First-principles data

* monoclinic Cu3Pd7 (space group C2/m): r2SCAN perceptual lightness L* 85, CIELAB red-green coordinate a* 1, CIELAB b* 4, CIELAB chroma C* 4
* tetragonal BiMg2 (space group I4/mmm): r2SCAN reflectivity (450 nm) 57 %, reflectivity (550 nm) 54 %, reflectivity (633 nm) 57 %, reflectivity (650 nm) 57 %
* orthorhombic LaSbTe (space group Pnma): r²SCAN+rVV10 cell volume per atom 31.4 Å^3/atom
* tetragonal TiCeNaO4 (space group P4/nmm): HSE06 calculated direct band gap 1.82 eV
* La6BiAs5 (space group C2/m): r²SCAN+rVV10 wavelength at the reflectance minimum 520 nm, reflectance at the dip 32 %
* rhombohedral La8As4PSe3 (space group R-3m): r²SCAN+rVV10 unscreened plasma frequency 3.86 eV, rms electron group velocity at EF 7.04 ×10⁵ m/s, interconnect figure of merit ρλ 23.7 ×10⁻¹⁶ Ω m², lowest plasma frequency ωp 3.86 eV, maximum plasma frequency 3.88 eV, best-axis ρλ 23.7 ×10⁻¹⁶ Ω m²
* orthorhombic Na5CuO4H2 (space group Pnma): r2SCAN ⟨V_Bader⟩(Na) 9.0 Å³, ⟨V_Bader⟩(Cu) 23.8 Å³, ⟨V_Bader⟩(O) 19.8 Å³, ⟨V_Bader⟩(H) 4.0 Å³
* monoclinic PuTl2O2Cl4 (space group C2/m): r²SCAN+rVV10 Nv at room temperature 1.4e+20 cm^-3, separation of the two highest valence bands in the VBM spin channel 0.00 eV, absolute energy difference between the majority- and minority-spin VBMs 0.03 eV
* monoclinic Mo5W2Nb5 (space group C2/m): r2SCAN ΔEf -0.08 eV atom⁻¹
* monoclinic Sc3PSe2 (space group C2/m): r2SCAN closest Sc–P contact distance 2.59 Å, closest Sc–Se contact distance 2.70 Å
* monoclinic OsNaH2Cl8 (space group C2/m): r²SCAN+rVV10 shifted to the HSE06 gap nc(589 nm) 2.12, refractive index nb at 589 nm 2.25, RI (589 nm, ⊥ bc plane) 2.41
* monoclinic Rh2Y6N (space group P2_1/c): r2SCAN avg. Bader charge (Y) 1.39 e, avg. Bader charge (Rh) -2.94 e, avg. Bader charge (N) -2.03 e